## Li3VTe4 (space group P-43m)
PET-MAD-S 1.6 (machine-learned potential) results
second-order elastic constant C11: 21.50 GPa
second-order elastic constant C12: 0.63 GPa
second-order elastic constant C44: -0.13 GPa

## V3In (space group Pm-3n)
BEEF-vdW results
remark: doubtful: the cell is unstable against strain in DFT
second-order elastic constant C11: 181.4 GPa
second-order elastic constant C12: 135.8 GPa
second-order elastic constant C44: -26.55 GPa

## NaBe4As3 (space group P4/mmm)
PET-MAD-S 1.6 (machine-learned potential) results
second-order elastic constant C11: 151.8 GPa
second-order elastic constant C12: -1.22 GPa
second-order elastic constant C13: 19.88 GPa
second-order elastic constant C33: 112.3 GPa
second-order elastic constant C44: -2.90 GPa

## CaBeSe2 (space group I-42d)
PET-OMAD-S (machine-learned potential) results
remark: doubtful: the cell is unstable against strain in DFT
second-order elastic constant C11: 116.9 GPa
second-order elastic constant C12: 52.21 GPa
second-order elastic constant C13: 35.48 GPa
second-order elastic constant C33: 37.45 GPa
second-order elastic constant C44: 15.61 GPa

## InFBrI (space group R3m)
SevenNet-l3i5+D3(BJ) (machine-learned potential) results
remark: doubtful: the cell is unstable against strain in DFT
second-order elastic constant C11: 48.42 GPa
second-order elastic constant C12: 61.80 GPa
second-order elastic constant C13: 11.30 GPa
second-order elastic constant C33: 28.18 GPa
second-order elastic constant C44: 4.43 GPa

## Ca4Nb2S9 (space group P63/m)
MACE-MPA-0 (machine-learned potential) results
second-order elastic constant C11: 33.42 GPa
second-order elastic constant C12: 96.82 GPa
second-order elastic constant C13: 31.24 GPa
second-order elastic constant C33: 56.67 GPa
second-order elastic constant C44: -7.10 GPa

## K2CdGeSe4 (space group I-4)
DFT-PBEsol results
remark: doubtful: the cell is unstable against strain in DFT
second-order elastic constant C11: 51.90 GPa
second-order elastic constant C12: 19.54 GPa
second-order elastic constant C13: 17.13 GPa
second-order elastic constant C33: 20.72 GPa
second-order elastic constant C44: 9.31 GPa

## Sr2NiAl (space group R3m)
PET-OMat-S (machine-learned potential) results
second-order elastic constant C11: 35.51 GPa
second-order elastic constant C12: 17.80 GPa
second-order elastic constant C13: -13.16 GPa
second-order elastic constant C33: -49.02 GPa
second-order elastic constant C44: -26.61 GPa

## Ag2MnSbS4 (space group I-42m)
DFT-PBEsol results
remark: doubtful: the cell is unstable against strain in DFT
second-order elastic constant C11: 75.93 GPa
second-order elastic constant C12: 62.67 GPa
second-order elastic constant C13: 56.30 GPa
second-order elastic constant C33: 66.94 GPa
second-order elastic constant C44: 11.19 GPa

## krypton dichloride (space group P42/mnm)
BEEF-vdW results
second-order elastic constant C11: 3.89 GPa
second-order elastic constant C12: 5.01 GPa
second-order elastic constant C13: -0.35 GPa
second-order elastic constant C33: 9.42 GPa
second-order elastic constant C44: -0.43 GPa

## NaIn3P2Te2 (space group P-4m2)
GAM results
remark: doubtful: the cell is unstable against strain in DFT
second-order elastic constant C11: 67.26 GPa
second-order elastic constant C12: 9.04 GPa
second-order elastic constant C13: 22.20 GPa
second-order elastic constant C33: 51.23 GPa
second-order elastic constant C44: 0.20 GPa

## MgCuZn2 (space group I4/mmm)
PET-MAD-S 1.6 (machine-learned potential) results
second-order elastic constant C11: 87.18 GPa
second-order elastic constant C12: 97.56 GPa
second-order elastic constant C13: 73.55 GPa
second-order elastic constant C33: 98.00 GPa
second-order elastic constant C44: 35.41 GPa